Calculated properties

crystal; system; method; remark; result
bare W(110) slab; "reaction MoCl5 → MoCl4* + Cl* at a full inhibitor layer of hexafluoroacetylacetone (enol) (bound by Hhfac → C5HO2F6* + ½ H2; 2.0 per nm²), less one molecule per cell,, supercell area 1.48 nm², p_gas = 10 Pa"; transition-state theory on rev-vdW-DF2//r²SCAN+rVV10; "not checked against measurements; from a constrained structure, not a true saddle; with estimated vibrations"; "log₁₀ of the net reaction rate per surface site (s⁻¹) at 250 °C, side reactions ignored 4.1; log₁₀ of the net reaction rate per surface site (s⁻¹) at 400 °C, side reactions ignored 3.9; log₁₀ of the net reaction rate per surface site (s⁻¹) at 550 °C, side reactions ignored 3.6"
bare TiN(100) slab; "reaction [C4H7O]* + MoCl5 → Cl* + [C4H7O]MoCl4* at a full inhibitor layer of butanal (bound by butanal → C4H7O* + ½ H2; 5.6 per nm²), less one molecule per cell,, supercell area 1.78 nm², p_gas = 10 Pa"; transition-state theory on optB88-vdW//r²SCAN+rVV10; "not checked against measurements; an upper limit; in the adsorbed product the ligand only bridges to the surface; its electronic state is in doubt; other bonds change too; the adsorbed precursor is ionized, so this holds only at about one per cell; with estimated vibrations"; "log₁₀ of the net reaction rate per surface site (s⁻¹) at 250 °C, side reactions ignored 4.1; log₁₀ of the net reaction rate per surface site (s⁻¹) at 400 °C, side reactions ignored 4.1; log₁₀ of the net reaction rate per surface site (s⁻¹) at 550 °C, side reactions ignored 3.3"
bare Mo(110) slab; "reaction MoOCl4 → MoOCl3* + Cl* at a full inhibitor layer of acetic acid (bound by AcOH → C2H3O* + O* + ½ H2; 3.9 per nm²), supercell area 1.54 nm², p_gas = 10 Pa"; transition-state theory on r²SCAN+rVV10; "not checked against measurements; from a constrained structure, not a true saddle; other bonds change too; with estimated vibrations"; "log₁₀ of the net reaction rate per surface site (s⁻¹) at 250 °C, side reactions ignored 4.2; log₁₀ of the net reaction rate per surface site (s⁻¹) at 400 °C, side reactions ignored 4.1; log₁₀ of the net reaction rate per surface site (s⁻¹) at 550 °C, side reactions ignored 4.1"
bare Cu(111); "reaction CH3S* + H2O → MeSH + OH* at a full inhibitor layer of methanethiol (bound by MeSH → CH3S* + ½ H2; 6.1 per nm²), 1.48 nm² cell, gas at 10 Pa"; transition-state theory on r²SCAN+rVV10; "this method missed its lab check on layers' densities and losses; a higher saddle may lie on the way; a lower path may exist"; "log₁₀ of the net reaction rate per surface site (s⁻¹) at 150 °C, side reactions ignored -6.4; log₁₀ of the net reaction rate per surface site (s⁻¹) at 250 °C, side reactions ignored -5.0; log₁₀ of the net reaction rate per surface site (s⁻¹) at 350 °C, side reactions ignored -4.1; log₁₀ of the net reaction rate per surface site (s⁻¹) at 450 °C, side reactions ignored -3.5"
amorphous TiO2 with 4.1×10¹⁴ OH/cm²; "reaction [C5H7O2]* + MoCl5 → Cl* + [C5H7O2]MoCl4* at a full inhibitor layer of acetylacetone (enol) (bound by Hacac + OH* → C5H7O2* + H2O; 2.0 per nm²), supercell area 1.46 nm², p_gas = 10 Pa"; transition-state theory on HSE06-D3(BJ)//r²SCAN+rVV10; "not checked against measurements; from a constrained structure, not a true saddle; in the adsorbed product the ligand only bridges to the surface; one patch of a glass that a learned potential made; the constraint may raise the top; the product can fall back, so it assumes a further step that takes 1 s; with estimated vibrations"; "log₁₀ of the net reaction rate per surface site (s⁻¹) at 250 °C, side reactions ignored -2.9; log₁₀ of the net reaction rate per surface site (s⁻¹) at 400 °C, side reactions ignored -5.4; log₁₀ of the net reaction rate per surface site (s⁻¹) at 550 °C, side reactions ignored -7.0"
a-Si3N4 with 4.3 NH2/nm² and 4.3 NH/nm²; reaction SiH2I2 → SiH2I* + I*, supercell area 1.16 nm², p_gas = 10 Pa; transition-state theory on rev-vdW-DF2//r²SCAN+rVV10; "this method missed its lab check on sticking probabilities; its edge-sharing tetrahedra may be unusually reactive; one patch of a glass that a learned potential made; the adsorbed molecule has a nearly broken bond; the product can fall back, so it assumes a further step that takes 1 s; the slab has a lower form; with estimated vibrations"; "log₁₀ of the net reaction rate per surface site (s⁻¹) at 150 °C, side reactions ignored -5.4; log₁₀ of the net reaction rate per surface site (s⁻¹) at 250 °C, side reactions ignored -7.3; log₁₀ of the net reaction rate per surface site (s⁻¹) at 350 °C, side reactions ignored -8.5; log₁₀ of the net reaction rate per surface site (s⁻¹) at 450 °C, side reactions ignored -9.5"
bare Ru(0001) slab; "reaction MoO2Cl2 → MoOCl2* + O* at a full inhibitor layer of acetic acid (bound by AcOH → C2H3O2* + ½ H2; 7.6 per nm²), supercell area 1.57 nm², p_gas = 10 Pa"; transition-state theory on optB88-vdW//r²SCAN+rVV10; "not checked against measurements; the adsorbed precursor is ionized, so this holds only at about one per cell; the inhibitors move aside, over an unknown barrier; the product can fall back, so it assumes a further step that takes 1 s; with estimated vibrations"; "log₁₀ of the net reaction rate per surface site (s⁻¹) at 250 °C, side reactions ignored -27.1; log₁₀ of the net reaction rate per surface site (s⁻¹) at 400 °C, side reactions ignored -24.1; log₁₀ of the net reaction rate per surface site (s⁻¹) at 550 °C, side reactions ignored -22.1"
amorphous HfO2 with 6.7 OH per nm²; "reaction O-H* + Hf(NMe2)4 → O-Hf(NMe2)3* + HNMe2 (Hf(NMe2)4 = tetrakis(dimethylamido)hafnium) at a full inhibitor layer of butanethiol (bound by BuSH + OH* → C4H9S* + H2O; 3.3 per nm²), 1.19 nm² cell, gas at 10 Pa"; transition-state theory on r²SCAN+rVV10; "not checked against measurements; no saddle was found; one patch of a glass that a learned potential made; the products lie above the transition state; with estimated vibrations"; "log₁₀ of the net reaction rate per surface site (s⁻¹) at 150 °C, side reactions ignored -0.2; log₁₀ of the net reaction rate per surface site (s⁻¹) at 250 °C, side reactions ignored -1.6; log₁₀ of the net reaction rate per surface site (s⁻¹) at 350 °C, side reactions ignored -2.5"
amorphous SiO2 with a surface F density of 4.1 nm⁻²; reaction F* + MoCl5 → Cl* + MoFCl4, supercell area 1.45 nm², p_gas = 10 Pa; transition-state theory on optB88-vdW//r²SCAN+rVV10; "r2SCAN+rVV10 missed its lab check on sticking probabilities; one patch of a glass that a learned potential made; the slab has a lower form"; "log₁₀ of the net reaction rate per surface site (s⁻¹) at 150 °C, side reactions ignored -6.7; log₁₀ of the net reaction rate per surface site (s⁻¹) at 250 °C, side reactions ignored -5.7; log₁₀ of the net reaction rate per surface site (s⁻¹) at 350 °C, side reactions ignored -5.0; log₁₀ of the net reaction rate per surface site (s⁻¹) at 450 °C, side reactions ignored -4.4"
amorphous Al2O3 with 7.2×10¹⁴ OH/cm²; "reaction [C2H3O2]* + Mo(C6H6)2 → [C2H3O2]Mo(C6H6)* + C6H6 at a full inhibitor layer of acetic acid (bound by AcOH + OH* → C2H3O2* + H2O; 5.4 per nm²), less one molecule per cell,, supercell area 1.11 nm², p_gas = 10 Pa"; transition-state theory on rev-vdW-DF2//r²SCAN+rVV10; "not checked against measurements; a lower path may exist; a structure isn't fully relaxed; from a constrained structure, not a true saddle; one patch of a glass that a learned potential made; the constraint may raise the top; the reference layer relaxed to a lower form; the slab has a lower form; the true top may be higher; with estimated vibrations"; "log₁₀ of the net reaction rate per surface site (s⁻¹) at 150 °C, side reactions ignored -22.3; log₁₀ of the net reaction rate per surface site (s⁻¹) at 250 °C, side reactions ignored -18.2; log₁₀ of the net reaction rate per surface site (s⁻¹) at 350 °C, side reactions ignored -15.4"